P63mc 4H-SiC with 2.78% Cd occupancy of the C sublattice (1.3×10²¹ cm⁻³), periodic supercell, dopant charge state q = 0, h site next to 4 Si, undoped r2SCAN cell parameters, site point group 3m, SOC not included by LAK on r2SCAN geometries (remark: not checked against measurements; another form is close in energy, and other methods may prefer it) → calculated mean position of the second-lowest minority-spin-channel impurity band within the gap with respect to the valence-band top 2.17 eV, calculated energy of the bottom of the second-lowest minority-spin in-gap impurity band above the valence-band maximum 1.83 eV, calculated upper edge of the second-lowest minority-spin in-gap impurity band relative to the VBM 2.83 eV, occupation of the second minority-spin in-gap impurity band counted up from the lowest 80 %, Cd share of the second-lowest minority-spin impurity band in the gap 30 %, 2nd-lowest minority-spin in-gap IB weight on Cd's neighbors 31 %
Be-substituted 3C-SiC (F-43m, 1.56% of the Si sublattice, dopant concentration 7.6×10²⁰ cm⁻³), non-SOC calculation, ordered array of charge-neutral dopants, undoped r2SCAN cell parameters, dopant point group 3m by TASK on r2SCAN geometries (remark: not checked against measurements; another form is close in energy, and other methods may prefer it; its carriers are neither clearly free nor bound; the valence band edge is ill-defined) → calculated mean position of the second-lowest minority-spin-channel impurity band within the gap with respect to the valence-band top 0.72 eV, calculated energy of the bottom of the second-lowest minority-spin in-gap impurity band above the valence-band maximum 0.55 eV, calculated upper edge of the second-lowest minority-spin in-gap impurity band relative to the VBM 0.90 eV, occupation of the second minority-spin in-gap impurity band counted up from the lowest 0.0 %, Be share of the second-lowest minority-spin impurity band in the gap 6 %, 2nd-lowest minority-spin in-gap IB weight on Be's neighbors 47 %
P63mc 4H-SiC with 2.78% Be occupancy of the C sublattice (1.3×10²¹ cm⁻³), r2SCAN cell dimensions of the dopant-free crystal, periodic neutral dopants, k site 4-fold coordinated by Si, local point group 3m, spin-orbit effects excluded by LAK on r2SCAN geometries (remark: not checked against measurements; another form is close in energy, and other methods may prefer it; the valence band edge is ill-defined) → calculated mean position of the second-lowest minority-spin-channel impurity band within the gap with respect to the valence-band top 1.35 eV, calculated energy of the bottom of the second-lowest minority-spin in-gap impurity band above the valence-band maximum 1.03 eV, calculated upper edge of the second-lowest minority-spin in-gap impurity band relative to the VBM 2.02 eV, occupation of the second minority-spin in-gap impurity band counted up from the lowest 5 %, Be share of the second-lowest minority-spin impurity band in the gap 26 %, 2nd-lowest minority-spin in-gap IB weight on Be's neighbors 36 %